DFT results

crystal & symmetry & system & method & remark & result \\
\hline
the gas-phase reaction CH3CH2SH + Si(OH)3(Si(OH)3) → SiH(OH)3 + Si(OH)3(SCH2CH3) & - & second reactant: a molecular model of an oxygen vacancy, which is an Si-Si bond; surface modeled: silica & PBE0-D3(BJ)//ωB97X-D3(BJ) & not checked against measurements & reaction enthalpy at 298 K -74.6 kJ/mol \\
one added water molecule (whole or as two hydroxyls) in amorphous In-Ga-Zn oxide (In:Ga:Zn = 4:2:3) & - & at a site beside a void where it rests at charge 0 as two hydroxyls, with O bonded to Zn at 2.02 Å, In at 2.18 Å, In at 2.43 Å, and O bonded to Zn at 2.01 Å, Zn at 2.07 Å, In at 2.42 Å & HSE06 & a learned potential made the glass; not checked against measurements, and a related check on crystals missed; one site in one model & energy as two hydroxyls less that as the whole molecule -0.38 eV \\
the gas-phase dissociation Mo(CO)2(NH3)⁺ → Mo(CO)2⁺ + NH3 & - & - & ωB97M-V//ωB97X-D3(BJ) & not checked against measurements; unsure, as CCSD(T) disagrees; a ground state's spin is unsure & dissociation energy at 0 K 1.79 eV \\
Rh(111) with its terrace covered by 4.0 F per nm² & - & etch step *RhF2 + *F → RhF3(g) (the Rh is an adatom, and takes F from the terrace), periodic surface cell, 0.99 nm² in area & r2SCAN+rVV10 & not checked against measurements; r2SCAN+rVV10's magnetism here may be an artefact; the open-shell product is less sure & desorption energy of the gaseous product 3.67 eV; desorption energy of the gaseous product (from its lowest adsorbed form found) 3.87 eV \\
gaseous Co(C2H5)I(CO)3 & - & - & ωB97M-V//ωB97X-D3(BJ) & - & ground-state spin multiplicity 2 \\
gas-phase fragmentation of the OsI⁻ anion to Os⁻ and atomic I & - & - & ωB97M-V//ωB97X-D3(BJ) & not checked against measurements; includes a large, rough spin-orbit shift & dissociation energy at 0 K 3.36 eV \\
atomic H adsorbed on Mo(321) precovered with 10.8 H per nm² & - & 1.11 nm² cell & rev-vdW-DF2 & this method missed its lab check on clean surfaces & formation energy (against H2(g)) -0.39 eV; change in adsorption energy from the clean surface (positive if weaker) 0.38 eV \\
polar Pca21 HfO2 containing 6.25 La atoms per 100 cation sites and 1.56 compensating vacancies per 100 O sites (dopants successively filling adjacent cation sheets normal to [001]) & - & homogeneous switching, Pca2_1 → Pbcm → Pca2_1 with O crossing the cation planes, stress-free Hf30La2O63 cell & r2SCAN & not checked against measurements & switching barrier 151.9 meV per formula unit; energy of the reversed state relative to the start, with the dopants left in place -0.1 meV per formula unit; spontaneous polarization (half the charge switched along c) 65.1 μC/cm² \\
atomic H adsorbed on bare Co(0001) & - & coverage 1.19 per nm² & RPBE & - & shortest bond from adsorbate H to surface Co 1.76 Å \\
diamond cubic Si & Fd-3m, no. 227 & substitutional Cd impurity, charge 0, spin 1, about C3v symmetry, nucleus: Si with 3 Si at 2.31 to 2.34 Å and 1 Cd at 2.57 Å, with the most spin, mean of 3 alike & r2SCAN on HSE06 geometries & the ground state is unsure; the isotropic part lacks core polarization & isotropic ²⁹Si hyperfine coupling a -40.2 MHz; axial ²⁹Si hyperfine coupling b (A∥ = a + 2b) -15.6 MHz \\
an intermediate of the gas-phase oxidative addition Rh(acac)(CO) + SiH2Cl2 → Rh(SiH2Cl)(acac)Cl(CO) & - & singlet, with both the old and the new bonds; acac: acetylacetonate & PBE0-D3(BJ)//ωB97X-D3(BJ) & not checked against measurements & enthalpy at 298 K relative to the separated reactants -93.8 kJ/mol \\
in-plane C diffusion at the Rh(111)/TiN(111) coincidence interface (Ti-terminated TiN) & - & coincidence-site match of 16:13 surface cells, θ = 13.9°, TiN strain -0.4%, -0.4% & RPBE & the same calculation in r2SCAN missed its lab check; an idealized interface & energy of the interstitial C above the most stable state of C there 0.00 eV \\
amorphous In-Ga-Zn oxide (In:Ga:Zn = 1:4:1) & - & Zn atom (bonded to 4 O at 1.92 to 2.00 Å), defect-free, quenched sample 2 & r2SCAN with semicore states & such values missed their lab check; a learned potential made the glass & quadrupole coupling C_Q of ⁶⁷Zn -12.9 MHz \\
amorphous Si3N4 surface with 4.3 NH2 nm⁻² and 4.3 NH nm⁻² & - & reaction Ru(tmm)(CO)3 → Ru(tmm)(CO)2* + CO (Ru(tmm)(CO)3 = tricarbonyl(trimethylenemethane)ruthenium) at a full inhibitor layer of butanoic acid (bound by nPrCOOH + NH2* → C4H7O2* + NH3; 4.3 per nm²), less one molecule per cell,, 1.16 nm² of surface per supercell & rev-vdW-DF2//r2SCAN+rVV10 & not checked against measurements; its edge-sharing tetrahedra may be unusually reactive; one patch of a glass that a learned potential made; the slab has a lower form & transition-state energy (relative to the separated reactants) 1.73 eV; activation barrier (from the adsorbed state) 2.27 eV; shift of the transition-state energy by the inhibitor (inhibited less uninhibited surface, each at its best site) 0.74 eV; reaction energy (from the separated reactants to the adsorbed products) 1.02 eV; reaction energy (from the separated reactants to the separated products) 1.10 eV \\
cubic Sr & Im-3m, no. 229 & - & r2SCAN + Boltzmann transport with electron-phonon scattering & this method missed its lab check on Hall coefficients for a constant mean free path & ordinary weak-field Hall coefficient at 295 K (negative if electron-like) 18.0 ×10⁻¹⁰ m³/C; phonon-limited Hall mobility at 295 K 82 cm²/(V s) \\
amorphous InGaZnO_x (In/Ga/Zn molar ratio 1/2/1) & - & Ga atom (bonded to 5 O; 3.03 Å from the defect) at interstitial H (charge +1; as a hydroxyl; nearest metals Ga at 2.5 Å, In at 2.7 Å, Zn at 2.7 Å, In at 2.9 Å and Ga at 2.9 Å) & r2SCAN & such values missed their lab check; a learned potential made the glass & quadrupole coupling C_Q of ⁷¹Ga 13.1 MHz; field-gradient asymmetry η 0.53 \\
cubic Cu & Fm-3m, no. 225 & uniaxial tension along [111] superimposed on a constant hydrostatic pressure of 4 GPa, other stress components relaxed, stress and strain relative to the hydrostatic state & r2SCAN & past the first instability in r2SCAN & transverse strain (perpendicular to the load and to [1-10], at 22.5% tensile strain) -3.1 %; transverse strain (perpendicular to the load and to [1-10], at 25% tensile strain) -3.3 %; transverse strain (perpendicular to the load and to [1-10], at 27.5% tensile strain) -3.5 %; transverse strain (perpendicular to the load and to [1-10], at 30% tensile strain) -3.7 % \\
gas-phase ligand-exchange reaction WF6 + SiH2I2 → WF5I + SiH2FI & - & - & PBE0-D3(BJ)//ωB97X-D3(BJ) & not checked against measurements & activation enthalpy at 298 K (from separated reactants, singlet path) 123.1 kJ/mol \\
one extra H2O molecule (intact or dissociated into two OH groups) in low-density a-InGaZnO4 (4.75 g/cm³) & - & charge 0, as two hydroxyls, with O bonded to In at 2.08 Å, In at 2.10 Å, and O bonded to In at 2.03 Å & r2SCAN & a learned potential made the glass & highest harmonic wavenumber of the defect's atoms, with the host held 3819 cm-1; mean Bader charge of that O -1.25 e \\
V_O defect in amorphous In-Ga-Zn oxide, In/Ga/Zn = 4/1/1 & - & simulation cell of 174 atoms, sample ID 3 & HSE06 (relaxed in HSE06) & a learned potential made the glass; not checked against measurements; the RPA puts such levels lower in energy & transition level below conduction band (+2/0, between each charge's most stable site) -0.28 eV \\
corundum (Al2O3) & - & Al-site Ga complexed with O-site F, charge -1, atom: F with 3 Al at 1.77 to 2.05 Å, 1 O at 2.21 Å and 1 Ga at 2.31 Å, part of the defect & r2SCAN ΔSCF & such values missed their lab check, which had only other elements & core-level F 1s binding-energy shift (relative to F on O's site at charge +1) -1.99 eV; initial-state part of the F 1s shift (relative to F on O's site at charge +1) -1.92 eV; final-state (screening) part of the F 1s shift (relative to F on O's site at charge +1) -0.07 eV \\
lone gallium adatom on suspended monolayer 1H-MoS2 with one Mo and three of its coordinating S atoms missing, cut from the upper surface & - & - & r2SCAN+rVV10 & not checked against measurements; leaving the opening costs more & barrier to pass through the sheet from its deepest site 0.88 eV \\
gas-phase dissociative electron attachment e⁻ + ScH(NHMe)2 → ScH(NHMe) + NHMe⁻ & - & - & PBE0-D3(BJ)//ωB97X-D3(BJ) & not checked against measurements & thermochemical threshold energy at 0 K 3.68 eV \\
gaseous Hacnac & - & name: 4-methylamino-3-penten-2-one & ωB97M-V//ωB97X-D3(BJ) & not checked against measurements; more diffuse functions might bind the anion more; the ion is at best metastable & anion vertical detachment energy 0.06 eV \\